First-principles data

When the reaction OctPO3H2 → C8H18O3P* + H* (by O-H scission; OctPO3H2 = octylphosphonic acid) on amorphous Al2O3 with 7.2 OH per nm² (2.22 nm² cell) is calculated with r2SCAN+rVV10 (remark: one patch of a glass that a learned potential made; other bonds change too; the slab has a lower form), the qB(reacting Al, TS) from Bader charge analysis is 2.60 e and the qB(reacting H, TS) from Bader charge analysis is 0.62 e.

When the reaction C2H5* + H* → C2H6(g) (recombinative desorption) at two bonded surface atoms (Al-C2H5 and N-H) on otherwise uncovered (10-10) surface of AlN (in-plane supercell area 1.23 nm²) is calculated with r2SCAN+rVV10, the net charge of the reacting Al atom from Bader analysis of the transition state is 2.50 e, the net charge of the reacting N atom from Bader analysis of the transition state is -2.29 e, the net charge of the reacting H atom from Bader analysis of the transition state is 0.29 e and the net charge of the reacting C atom from Bader analysis of the transition state is -0.53 e.

When the ligand transfer F* + NbCl5 → Cl* + NbFCl4, which hands Cl to the added Al atom (originally bonded to 5 F) on α-AlF3(01-12) with one added AlF3 unit (1.92 nm² cell) is calculated with r2SCAN+rVV10, the Bader charge of the reacting Al atom in the activated complex is 2.62 e, the Bader charge of the reacting F atom in the activated complex is -0.70 e, the Bader charge of the reacting Nb atom in the activated complex is 2.54 e and the Bader charge of the reacting Cl atom in the activated complex is -0.75 e.

When the reaction O-H* + O-AlMe2* → (O)2AlMe* + CH4 (later ligand exchange; following O-H* + AlMe3 → O-AlMe2* + CH4; the grafted Al is bonded to one O and one OH of the surface) on amorphous SiO2 with 4.1 OH per nm² (1.45 nm² cell) is calculated with r2SCAN+rVV10 (remark: one patch of a glass that a learned potential made), the net charge of the reacting Al atom from Bader analysis of the transition state is 2.50 e and the net charge of the reacting C atom from Bader analysis of the transition state is -0.75 e.